First-principles data

r2SCAN+rVV10 gives the etch step *HfF + HF(g) → *HfF-F + H (on 1 O) (HF splitting its H-F bond; once the site has reacted with 1 HF) on clean m-HfO2(001) (1.06 nm² slab cell) (remark: not checked against measurements; the surface is metastable, as it has a lower form) an energy of adsorption before the reaction step (negative if bound) of -0.36 eV and an E(product) − E(separated reactants) of -2.65 eV.

RPBE//rev-vdW-DF2 gives RuCl2(CO)3(a) + BH2(a) → RuCl(CO)3(a) + BH2Cl(a) on a Ru(0001) surface (remark: only an estimate, as no saddle converged) an activation energy relative to the separately adsorbed reactants of 0.59 eV.

rev-vdW-DF2 on r2SCAN+rVV10 geometries gives the reaction Si-O + H2 → Si-H + H-O of one molecule with one Si-O bond in amorphous SiOCN (hydrogen content 11 at.%, cell composition Si40O40N18C10H14) (one representative site, d(Si–O) = 1.63 Å, ∠Si–O–Si = 160°, attacked Si bound to 3 O + 1 C, leaving O to 2 Si) (remark: barely checked against measurements; the glass is a bond-switching model; probably about 0.2 eV too low, to judge by coupled cluster on molecules) a transition state energy ETS (referenced to the free gas and pristine glass) of 2.77 eV and an E_act with respect to the molecule's most favorable state next to the bond of 2.50 eV.

ωB97M-V//r2SCAN+rVV10 predicts that a full inhibitor layer of 3-hexyne (bound by hexyne + H* → C6H11*) on amorphous SiO2 surface with an OH density of 4.1 nm⁻² (1.45 nm² periodic slab, molecular surface concentration 3.4 nm⁻²) (remark: r2SCAN+rVV10 missed its lab check on layers' densities and losses; one patch of a glass that a learned potential made; the slab has a lower form; this layer may not form) has a mean reaction energy per molecule of -1.46 eV.

PBEsol predicts that substitutional Sn on the Al sublattice at the (211) twin boundary in θ-CuAl2 (0.74 nm² per solute atom) (remark: not checked against measurements) has an E_seg at the most stable segregation site, relative to a substitutional site in bulk CuAl2 (negative if bound) of -0.10 eV.

r2SCAN ΔSCF on r2SCAN+rVV10 geometries gives a C atom (in C3H7Cl2Si; bonded to 3 H and C) of reacted Si(nPr)Cl3 (split into C3H7Cl2Si (on Cu) and Cl (on Cu)) on pristine copper (111) substrate (adsorbate coverage of 1.14 per nm²) (remark: not checked against measurements; other products may be lower; the hole is probably overscreened in this small cell; a charge-transfer final state, so the main line may lie higher) a core-level C 1s binding-energy shift (relative to C bonded to 3 H and C in gaseous Si(nPr)Cl3, after adding the adsorbate-free surface's work function) of -1.45 eV and a final-state (screening) part of the C 1s shift (relative to C bonded to 3 H and C in gaseous Si(nPr)Cl3, after adding the adsorbate-free surface's work function) of -1.53 eV.

r2SCAN on PBEsol geometries gives Cl_i at the 71° mixed 1/2⟨111⟩ dislocation in W (Im-3m) (b = 1/2⟨111⟩, line direction ⟨111⟩, slip plane (110), defect spacing of 8.2 Å along the line) (remark: this method missed its lab check) an Eb to the dislocation, positive if attractive of 6.36 eV.

HSE06 ΔSCF on r2SCAN+rVV10 geometries gives a surface O atom (bonded to 2 Al, and to Al of the adsorbate; accepting an H bond from O; level with the adsorbate-free surface's top heavy atom; one of 2 alike) beside the adsorbed product of the step O-H* + O-AlEt2* → (O)2AlEt* + C2H6 (earlier: AlEt3 monomer binds at O-H and loses Et as C2H6) on hydroxylated α-Al2O3(0001) slab carrying 15.3 bridging OH groups per square nanometer of surface (adsorbate coverage of 0.73 per nm²) (remark: its lab check passed, but had no case like this; the product may have lower forms) an O 1s binding energy (referenced to the vacuum level of the adsorbate-free surface, calibrated to one measured line) of 533.82 eV and a ΔEB(O 1s) relative to the substrate line of -0.33 eV.

r2SCAN+rVV10 predicts that the reaction Zr(CH3)2* + F* + CH4(g) → Zr(CH3)3* + HF(g) at a top Zr atom (originally bonded to 6 F) on β-phase ZrF4(100) (1.54 nm² slab cell) (remark: not checked against measurements) has an energy of reaction for ligand uptake of 3.13 eV.

r2SCAN+rVV10 predicts that a surface Mo atom (bonded to 10 Mo, and to F of the adsorbate; level with the adsorbate-free surface's top heavy atom; one of 9 alike) beside reacted MoF6 (split into F4Mo (on Mo) and 2 × F (on Mo)) on bare Mo(110) (coverage 0.89 per nm²) (remark: other products may be lower) has a min. Mo-Mo bond distance of 2.63 Å, a maximum bond distance r_max(Mo–Mo) of 3.17 Å and a Mo(surface)-F(adsorbate) bond distance of 2.28 Å.

transition-state theory on HSE06-D3(BJ)//r2SCAN+rVV10 predicts that the reaction [C6H6N]* + MoCl5 → Cl* + [C6H6N]MoCl4 at a full inhibitor layer of aniline (bound by aniline + OH* → C6H6N* + H2O; 3.9 per nm²), less one molecule per cell, on amorphous Ta2O5 with 4.7 OH per nm² (1.27 nm² cell, gas at 10 Pa) (remark: not checked against measurements; an unconfirmed saddle; in the adsorbed product the ligand only bridges to the surface; one patch of a glass that a learned potential made; the adsorbed precursor is ionized, so this holds only at about one per cell; the separated products may be too high; the slab has a lower form; with estimated vibrations) has a log₁₀ of the net reaction rate per surface site (s⁻¹) at 250 °C, side reactions ignored of 4.1, a log₁₀ of the net reaction rate per surface site (s⁻¹) at 400 °C, side reactions ignored of 4.0 and a log₁₀ of the net reaction rate per surface site (s⁻¹) at 550 °C, side reactions ignored of 3.5.

HSE06 gives Cd on In's site in zinc-blende InP (F-43m) (with the pure elements as reservoirs) (remark: not checked against measurements) a formation energy with the Fermi level at midgap of 0.81 eV, a stable charge state q at midgap EF of -1 e and a defect formation energy at the valence band maximum (q = -1) of 1.52 eV.